DFT results

| Formula | Symmetry | System | Theory | Remark | Substitution energy [eV] |
|---|---|---|---|---|---|
| tantalum niobium chromium carbide (Ta₂Nb₂CrC₅) | R3̄m | Ti substituting for Ta (Ti_{Ta}), 1 out of 8 | PBEsol | - | -0.70 |
| chromium nitride (CrN) | I4/mmm | Mn substituting for Cr (Mn_{Cr}), 1 out of 16 | HSE06 | doubtful: it includes the strain energy of another functional's geometry | 1.45 |